Calculated properties

With r²SCAN+D3(BJ)-ATM, we obtain for orthorhombic KCaClBr2 (110) (Cmcm) (12.1 Å thick layer) an electron affinity of 1.96 eV.

Calculations on the (11-20) surface of MgCN2 (P63/mmc) (8.1 Å film) with HSEsol yield an electron affinity of 1.67 eV.

With PBEsol, we obtain for monoclinic CuCdGaS3 (010) (Cm) (3.8 Å thick layer) an electron affinity of 3.68 eV.

Calculations on zircon-type scandium orthovanadate (110) (I41/amd) (4.8 Å thick layer) with HISS yield an electron affinity of 4.40 eV.

With HSE03, we obtain for orthorhombic zirconium(IV) pyrophosphate (001) (Pnnm) (10.9 Å thick layer) an electron affinity of 5.04 eV.

With HSE06, we obtain for tetragonal K4InBr5 (001) (I4/m) (9.8 Å thick layer) an electron affinity of 1.54 eV.

Calculations on tetragonal K3OBr (100) (P4/mbm) (7.3 Å thick layer) with LDA yield an electron affinity of 1.53 eV.

With HISS, we obtain for the (11-20) surface of Y2SSeH2 (P-3m1) (7.5 Å film) an electron affinity of 2.74 eV.

With r2SCAN, we obtain for monoclinic Mg2TaN3 (110) (C2/c) (5.0 Å thick layer) an electron affinity of 2.31 eV.

With LDA, we obtain for anatase-type zirconium(IV) oxide (110) (7.1 Å thick layer) an electron affinity of 3.09 eV. In the lab, ZrO2 (phase not stated) shows an electron affinity of 2.4 eV.

With SOGGA, we obtain for tetragonal Ga5PAs2Sb2 (100) (I-4m2) (8.2 Å thick layer) an electron affinity of 4.08 eV.

With HISS, we obtain for monoclinic CuAlSSe (010) (Cc) (7.6 Å thick layer) an electron affinity of 3.33 eV.

With MGGAC, we obtain for a 2D sheet of monoclinic magnesium molybdate (C2/c) (1-layer slab) an electron affinity of 4.76 eV.

Calculations on orthorhombic Tl2HgSe2 (010) (Pbam) (11.4 Å thick layer) with rev-vdW-DF2 yield an electron affinity of 4.18 eV.

With HLE16, we obtain for tetragonal YSc2N3 (001) (P4/nmm) (13.8 Å thick layer) an electron affinity of 2.73 eV.

With r2SCAN, we obtain for a neutral missing Se atom (v_Se) (next to 1 Pt and 2 Sn) in a sheet of SnPtS2Se2 (36 atoms/cell) (remark: doubtful) an electron affinity of 4.62 eV.